DFT results

compound  space group  theory  volume [Å³/atom]
Pt5TlSi  P4/mmm, #123  DFT (r2SCAN)  16.2
Mg2Zr2Ag  I4/mmm, #139  DFT (r2SCAN)  21.1
LiGd5  Pmma, #51  DFT (r2SCAN)  31.6
Sc3IrAl3Si2  P-62m, #189  DFT (r2SCAN)  17.1
BaPbP  P4/nmm, #129  DFT (r2SCAN)  33.9
GeAs4Se7  P-3m1  optB86b-vdW  22.9
CaAuGe  Pnma  DFT (r2SCAN)  21.0
CaNi2F6  Pbcn, #60  DFT (r2SCAN)  11.9
Pb7GeO16  Immm, #71  DFT (r2SCAN)  13.5
Sc2FeGa8  P4/mmm  DFT (r2SCAN)  16.4
CuTaO3  C2/m, #12  r2SCAN+U  13.8
GeSi7  P-43m, #215  r2SCAN+rVV10  20.3